Computed values

## orthorhombic SbNS₂Cl₆ (Immm, #71)
rev-vdW-DF2 results
formation enthalpy: -0.51 eV atom⁻¹

## CaGa2Bi2 (P63/mmc)
DFT-LDA results
formation enthalpy: -0.29 eV atom⁻¹

## trigonal Gd₂CN₂O₂ (P3̄m1, #164)
r2SCAN meta-GGA results
formation enthalpy: -2.37 eV atom⁻¹

## Hf3Rh2PdAl3 (P-62m)
HSE06 hybrid DFT results
remark: doubtful: it includes the strain energy of another functional's geometry
formation enthalpy: -0.99 eV atom⁻¹

## monoclinic VMoPd₁₀ (C2/m, #12)
PET-OMat-S (machine-learned potential) results
formation enthalpy: -0.16 eV atom⁻¹

## trigonal TiVS₂Se₂ (P3̄m1, #164)
rMS-RPBEl results
remark: doubtful: it includes the strain energy of another functional's geometry
formation enthalpy: -0.94 eV atom⁻¹

## trigonal Sr₆AgPt (P3, #143)
GGA-PBEsol results
formation enthalpy: -0.29 eV atom⁻¹

## monoclinic Pd₂Cd (C2/m, #12)
r2SCAN meta-GGA results
formation enthalpy: -0.37 eV atom⁻¹

## tetragonal Cr₂NiGe (P4/mmm, #123)
BEEF-vdW results
remark: doubtful: it includes the strain energy of another functional's geometry
formation enthalpy: 0.03 eV atom⁻¹

## tetragonal Ni₉AuSi₂ (P4/mmm, #123)
SevenNet-l3i5 (machine-learned potential) results
formation enthalpy: -0.25 eV atom⁻¹

## Cd6STeSe4 (C2/m)
PET-MAD-S 1.6 (machine-learned potential) results
formation enthalpy: -0.62 eV atom⁻¹

## cubic Pt₂Au (Fd3̄m, #227)
DFT-LDA results
formation enthalpy: 0.27 eV atom⁻¹

## orthorhombic Ti₅TaPt₆ (Cmmm, #65)
PET-OMat-S (machine-learned potential) results
formation enthalpy: -0.86 eV atom⁻¹

## Rb3BiAs6Se12 (P-3)
DFT-LDA results
remark: doubtful: it includes the strain energy of another functional's geometry
formation enthalpy: -0.35 eV atom⁻¹

## tetragonal Hf₅Fe₄Au (P4/mmm, #123)
GGA-PBEsol results
formation enthalpy: -0.37 eV atom⁻¹

## tetragonal BaRh₂Ge₂ (I4/mmm, #139)
r2SCAN meta-GGA results
formation enthalpy: -0.83 eV atom⁻¹

## Y2Ag2HfZrS8 (C2/m)
r2SCAN meta-GGA results
formation enthalpy: -1.70 eV atom⁻¹

## monoclinic Mg₃ZnSe₃Te (Pm, #6)
MACE-MPA-0 (machine-learned potential) results
formation enthalpy: -1.05 eV atom⁻¹

## tetragonal NbRhAu (I4mm, #107)
HSE06 hybrid DFT results
remark: doubtful: it includes the strain energy of another functional's geometry
formation enthalpy: -0.41 eV atom⁻¹

## trigonal In₃BAs₂Sb₂ (P3m1, #156)
r2SCAN meta-GGA results
formation enthalpy: 0.14 eV atom⁻¹

## rhombohedral In₄Al₃N₂Sb₅ (R3m, #160)
PET-OMat-S (machine-learned potential) results
formation enthalpy: 0.13 eV atom⁻¹

## Li8Hg (I4/mmm)
PET-OMat-S (machine-learned potential) results
formation enthalpy: -0.13 eV atom⁻¹

## cubic BaNbO₃
r2SCAN meta-GGA results
formation enthalpy: -3.17 eV atom⁻¹

## tetragonal LaFeGa₃ (I4mm, #107)
GGA-PBEsol results
formation enthalpy: -0.39 eV atom⁻¹